With r²SCAN, we obtain for B4Ce (space group P4/mbm) an interband ε_2 at 0.5 eV of 36, an interband ε_2 at 0.75 eV of 28, an interband ε_2 at 1 eV of 21, an interband ε_2 at 1.25 eV of 18, an interband ε_2 at 1.5 eV of 14 and an interband ε_2 at 2 eV of 23.
Calculations on As2FeMnSr (space group I-4m2) with r²SCAN yield a mean net atomic charge of Sr from Bader analysis of 1.47 e, a mean net atomic charge of Mn from Bader analysis of 0.72 e, a mean net atomic charge of Fe from Bader analysis of 0.49 e and a mean net atomic charge of As from Bader analysis of -1.34 e.
With r2SCAN+rVV10, we obtain for La4P3 (space group R-3m) a volume scaling exponent of the magnetic moment of -2.43 and a bulk modulus −V(∂P/∂V) of 50.9 GPa.
With r2SCAN+U, we obtain for K2O12TaU3 (space group C2/m) an atomic volume of 18.6 Å3/atom.
With r²SCAN, we obtain for AlBaIn2Zn (space group I-4m2) a main component V_zz of the EFG tensor at Ba of 3.31 ×10²¹ V/m², an asymmetry parameter of the electric field gradient at Ba of 0.00, a Ba quadrupolar coupling magnitude of 18.9 MHz, a highest nuclear quadrupole resonance frequency of barium of 9.43 MHz, a main component V_zz of the EFG tensor at Zn of -3.53 ×10²¹ V/m² and an asymmetry parameter of the electric field gradient at Zn of 0.00.
Calculations on Na3Cu(NO3)(P2O7)·3H2O (space group P21/m) with r2SCAN shifted to the HSE06 gap yield a refractive index n_b at 589 nm of 1.49, a refractive index at 589 nm in a direction 7° from the a axis of 1.56 and a n (λ = 589 nm, E nearly ⊥ ab) of 1.58.
Calculations on Cu2HgO (space group I41/amd) with r2SCAN+SOC yield a SOC-induced valence-band spin splitting of 0.00 meV, an α (VB spin splitting) of 0.00 eV Å, a conduction band spin-splitting energy of 0.00 meV and a spin-splitting parameter α of the conduction band of 0.00 eV Å.
With r²SCAN, we obtain for Ge2ThZn (space group I4/mmm) an E_f of -0.56 eV per atom.